First-principles data

## CaRuO4 in P-1, double counting: following, bands: r2scan, kelvin: 600
r²SCAN+DMFT at 600 K results
sensitivity of the electrical resistivity to a factor-of-ten decrease in the assumed scattering rate: 9 %
paramagnetic-state power factor at 600 K from dynamical mean-field theory: 0.2 μW/(cm K²)
paramagnetic-state electron thermal conductivity at 600 K from dynamical mean-field theory: 0.7 W/m-K

## ThZr2Co9 in R-3m
r²SCAN+DMFT at 600 K with a fixed double counting results
sensitivity of the electrical resistivity to a factor-of-ten decrease in the assumed scattering rate: 62 %